1. AlMo6V5 (Cmmm): r²SCAN shortest V–V distance 2.60 Å, shortest V–Mo bond length 2.61 Å, shortest Mo–Al bond length 2.68 Å
2. BaPtCl4 (I-4m2): r²SCAN+rVV10 shortest Pt–Cl bond length 2.31 Å, shortest Ba–Cl bond length 3.13 Å
3. Cs4P2S9 (C2/c): r²SCAN+rVV10 shortest P–S bond length 2.00 Å, shortest S–S distance 2.06 Å, shortest Cs–S bond length 3.50 Å
4. MgSrTe2 (Pnma): r²SCAN+rVV10 shortest Mg–Te bond length 2.73 Å, shortest Sr–Te bond length 3.17 Å
5. Co30Tm6P19 (P-6): r²SCAN shortest Co–P bond length 2.10 Å, shortest Tm–P bond length 2.76 Å
6. ZnMnO5P (C2/c): r²SCAN+U shortest P–O bond length 1.53 Å, shortest Mn–O bond length 1.85 Å, shortest Zn–O bond length 1.88 Å
7. Zn2Ag5 (C2/c): r²SCAN shortest Ag–Zn bond length 2.76 Å
8. RhMn2Te6 (P-31m): r²SCAN+rVV10 shortest Rh–Te bond length 2.66 Å, shortest Mn–Te bond length 2.70 Å
9. Rh6VSb (P4/mmm): r²SCAN shortest Rh–Rh distance 2.64 Å, shortest V–Rh bond length 2.64 Å, shortest Rh–Sb bond length 2.72 Å
10. Mg6RhGa12 (R-3): r²SCAN shortest Ga–Ga distance 2.51 Å, shortest Rh–Ga bond length 2.60 Å, shortest Mg–Ga bond length 2.76 Å
11. Cr2SbS2 (P21/m): r²SCAN shortest Cr–S bond length 2.32 Å, shortest Cr–Sb bond length 2.74 Å
12. Cd2P6O17 (P21/c): r²SCAN shortest P–O bond length 1.46 Å, shortest Cd–O bond length 2.22 Å
13. Rh3Ca2O8 (C2/m): r²SCAN shortest Rh–O bond length 1.94 Å, shortest Ca–O bond length 2.30 Å
14. In4Mg4Ba3 (Immm): r²SCAN shortest In–In distance 2.96 Å, shortest Mg–In bond length 3.07 Å, shortest Ba–In bond length 3.63 Å
15. Ca2Ag4Al3 (Cmce): r²SCAN shortest Ag–Al bond length 2.67 Å, shortest Ca–Ag bond length 3.15 Å
16. C32H30N2O8 (P1): r²SCAN+rVV10 shortest H–N bond length 1.02 Å, shortest C–H bond length 1.08 Å, shortest C–O bond length 1.22 Å, shortest O–N bond length 1.23 Å, shortest C–C distance 1.36 Å
17. InTiRu2 (P4/mmm): r²SCAN shortest Ru–Ti bond length 2.65 Å, shortest Ru–In bond length 2.79 Å
18. Nb3Te5 (P1): r²SCAN+rVV10 shortest Nb–Te bond length 2.70 Å
19. CuLi8N3 (C2/m): r²SCAN shortest Cu–N bond length 1.85 Å, shortest Li–N bond length 1.88 Å, shortest Li–Li distance 2.09 Å
20. ThTc4Ge2 (Cmmm): r²SCAN shortest Ge–Ge distance 2.54 Å, shortest Tc–Tc distance 2.54 Å, shortest Tc–Ge bond length 2.56 Å, shortest Th–Ge bond length 3.20 Å
21. Ag14PdMg (Amm2): r²SCAN shortest Ag–Ag distance 2.86 Å, shortest Mg–Pd bond length 2.87 Å
22. Zn5PdY6 (Immm): r²SCAN shortest Y–Pd bond length 3.04 Å, shortest Y–Zn bond length 3.04 Å
23. PbCu4(SeO3)4Br2 (C2/c): r²SCAN shortest Se–O bond length 1.68 Å, shortest Cu–O bond length 1.91 Å, shortest Pb–O bond length 2.62 Å, shortest Cu–Br bond length 2.98 Å
24. Mn3CaO5 (P2_1/m): r²SCAN+U shortest Mn–O bond length 1.90 Å, shortest Ca–O bond length 2.30 Å